SiCl3N(C(CH3)(NCH(CH3)2))(CH(CH3)2) adsorbed on Ni/Si-terminated NiSi(111) was studied in rev-vdW-DF2 (remark: a lower, chelated state may have been missed), where its d(C_ads–Si_surf), shortest equals 2.04 Å, its d(N_ads–Si_surf), shortest equals 1.80 Å, its r_max(C–C), adsorbate-internal bonds equals 1.54 Å, its max. C-N bond length (adsorbate) equals 1.50 Å, its d_N–Si of the adsorbed species equals 1.73 Å and its max. Si-Cl bond length (adsorbate) equals 2.07 Å. atomic C adsorbed on Si-terminated hexagonal MoSi2(10-11) was studied in rev-vdW-DF2, where its d(C_ads–Si_surf), shortest equals 1.85 Å and its d(C_ads–Mo_surf), shortest equals 2.30 Å.